Simulation summary

| Compound | System | Method | Quadrupole coupling eQVzz/h of ¹⁴N [MHz] | Net spin on the atom (in its Voronoi cell) [electrons] |
|---|---|---|---|---|
| β-silicon nitride | C in an interstitial position, charge 0, spin 1, about Cs symmetry, nucleus: N with 3 Si at 1.71 to 1.73 Å, 3.92 Å from the atom with the most spin | r2SCAN on HSE06 geometries | -2.35 | 0.016 |